First-principles data

Formula	Symmetry	Method	Result
Mn$_2$RuPd$_7$Pt$_2$	Cmmm, orthorhombic	r²SCAN	maximum atomic magnetic moment μ$_{max}$ 4.17 μ_B; spontaneous magnetization 0.90 T; absolute value of the spin polarization at E$_F$ 39 %; energy of the lowest non-ferromagnetic order relative to the ferromagnetic state 27 meV per magnetic atom
CsMnHfF$_7$	Amm2, orthorhombic	r2SCAN+U	maximum atomic magnetic moment μ$_{max}$ 4.24 μ_B; spontaneous magnetization 0.00 T; energy of the lowest non-ferromagnetic order relative to the ferromagnetic state -8 meV per magnetic atom
Cr$_2$Co$_4$GeSi	P4/mmm, tetragonal	PBE	maximum atomic magnetic moment μ$_{max}$ 2.14 μ_B; spontaneous magnetization 1.01 T; absolute value of the spin polarization at E$_F$ 100 %; energy of the lowest non-ferromagnetic order relative to the ferromagnetic state 58 meV per magnetic atom
SrCaMn2O6	Pmc21	r2SCAN+U	maximum atomic magnetic moment μ$_{max}$ 2.51 μ_B; spontaneous magnetization 0.00 T; energy of the lowest non-ferromagnetic order relative to the ferromagnetic state -34 meV per magnetic atom
K$_2$CoMnF$_6$	Fm$\bar{3}$m, cubic	r2SCAN+U	maximum atomic magnetic moment μ$_{max}$ 4.22 μ_B; spontaneous magnetization 0.17 T; energy of the lowest non-ferromagnetic order relative to the ferromagnetic state -45 meV per magnetic atom
SrCrF$_4$	I4/mcm, tetragonal	PBE	maximum atomic magnetic moment μ$_{max}$ 3.00 μ_B; spontaneous magnetization 0.00 T; energy of the lowest non-ferromagnetic order relative to the ferromagnetic state -4 meV per magnetic atom
CeCo2B2N	I4/mmm	PBE	maximum atomic magnetic moment μ$_{max}$ 0.30 μ_B; spontaneous magnetization 0.07 T; absolute value of the spin polarization at E$_F$ 50 %; energy of the lowest non-ferromagnetic order relative to the ferromagnetic state 2 meV per magnetic atom
VPSe3	R-3	HSE06+D3	maximum atomic magnetic moment μ$_{max}$ 2.40 μ_B; spontaneous magnetization 0.00 T; energy of the lowest non-ferromagnetic order relative to the ferromagnetic state -168 meV per magnetic atom
BaYFe$_4$O$_7$	P2$_1$, monoclinic	r2SCAN+U	maximum atomic magnetic moment μ$_{max}$ 3.71 μ_B; spontaneous magnetization 0.06 T; energy of the lowest non-ferromagnetic order relative to the ferromagnetic state -65 meV per magnetic atom
Na$_4$FeO$_3$	Cmc2$_1$, orthorhombic	r²SCAN	maximum atomic magnetic moment μ$_{max}$ 3.18 μ_B; energy of the lowest non-ferromagnetic order relative to the ferromagnetic state -30 meV per magnetic atom
MnCl2	Pnma	r2SCAN+U+rVV10	maximum atomic magnetic moment μ$_{max}$ 4.49 μ_B; spontaneous magnetization 0.00 T; energy of the lowest non-ferromagnetic order relative to the ferromagnetic state -18 meV per magnetic atom
Hf$_2$ZrFe$_5$	R$\bar{3}$m, rhombohedral	r²SCAN	maximum atomic magnetic moment μ$_{max}$ 2.57 μ_B; spontaneous magnetization 0.88 T; absolute value of the spin polarization at E$_F$ 5 %; energy of the lowest non-ferromagnetic order relative to the ferromagnetic state 210 meV per magnetic atom
Gd$_3$BO$_6$	Cmc2$_1$, orthorhombic	PBE	maximum atomic magnetic moment μ$_{max}$ 6.77 μ_B; spontaneous magnetization 0.00 T; energy of the lowest non-ferromagnetic order relative to the ferromagnetic state -7 meV per magnetic atom
Mn$_3$Fe$_2$O$_2$F$_8$	P$\bar{4}$2$_1$m, tetragonal	r²SCAN	maximum atomic magnetic moment μ$_{max}$ 4.19 μ_B; spontaneous magnetization 0.00 T; energy of the lowest non-ferromagnetic order relative to the ferromagnetic state -127 meV per magnetic atom
Pt5AuO8	P-4m2	r²SCAN	maximum atomic magnetic moment μ$_{max}$ 0.18 μ_B; spontaneous magnetization 0.05 T; absolute value of the spin polarization at E$_F$ 36 %
CsLiFe$_2$S$_4$	Cm, monoclinic	r²SCAN	maximum atomic magnetic moment μ$_{max}$ 3.43 μ_B; spontaneous magnetization 0.00 T; energy of the lowest non-ferromagnetic order relative to the ferromagnetic state -464 meV per magnetic atom